crystal	space group	case	theory	remark	result
Ta5W3	Im-3m	-	EAM (force field)	-	shear modulus (Hill average) 91.85 GPa; Young's modulus (Hill average) 243.1 GPa; elastic constant C11 322.1 GPa; elastic constant C12 182.9 GPa; elastic constant C44 110.6 GPa; highest zone-centre vibration of the computed cell 194.4 cm⁻¹
face-centered cubic Au	-	substitutional Ca atom, Ca doping level: 3.7%	optB88-vdW	-	density of states within about 0.4 eV of the Fermi level 0.305 states/eV per atom
AgCu4Zn5	P4/mmm	(110) slab, 8.1 Å slab	optB88-vdW	doubtful	density of states within about 0.2 eV of the Fermi level 0.262 states/eV per atom
YMnAu4	P4/mmm	-	PBEsol	without LO-TO splitting	highest zone-center phonon frequency 186 cm-1
ordered Ta0.125Nb0.875	I4/mmm	neutral Ta-site vacancy, supercell size: 32 atoms	r²SCAN	-	density of states within about 0.4 eV of the Fermi level 1.333 states/eV per atom
La7BiSb2N2	I4/mmm	-	r2SCAN+SOC	-	density of states within about 0.4 eV of the Fermi level 0.773 states/eV per atom
AuInSb	F-43m	-	r2SCAN+SOC	doubtful: it includes the strain energy of another functional's geometry	formation energy -0.08 eV/atom
CrPd3Cu3	P6_3/m	-	GAM	not the ground state	density of states within about 0.4 eV of the Fermi level 0.720 states/eV per atom; spin polarisation near the Fermi level 46.80 %; largest spin moment on one atom 3.403 μB
Y2Rh2Zn	C2/c	-	PET-OMat-S (machine-learned potential)	without LO-TO splitting	highest zone-center phonon frequency 221 cm-1
AuAg4	-	film with its surfaces parallel to the (10-11) planes, t_film ≈ 10 Å, surface ∥ parent {733}_cubic, outermost Ag → Li	r²SCAN	-	work function 3.70 eV
La4Ce2CoSn2	Amm2	-	AM05+SOC	-	net magnetic moment 0.19 μB/atom
LiSbS	P2_1/m	(100) slab, 8.8 Å slab	r2SCAN+D4	-	electron affinity 3.95 eV
LiNbO3-type ZnSnO3	R3c	Pd substituting for Zn, 1 in 8	PBEsol	-	substitution energy 3.53 eV
PbSnO3	R-3	(11-20) surface, 8.2 Å film	r2SCAN+rVV10	-	surface energy 0.93 J/m2
LaScAgGa	F-43m	neutral Sc-on-La antisite, 32-atom cell, from the pure elements	vdW-DF2	doubtful: it includes the strain energy of another functional's geometry	formation energy -0.52 eV
PdPtGe	P31m	Ga substitutional on Ge (next to 6 Pd and 3 Pt), substitution level 1/9	r²SCAN	-	lattice constant a 6.589 Å; lattice constant c 3.676 Å; mean distance from the doped site to its 9 nearest neighbours 2.639 Å; change in volume per atom -0.103 %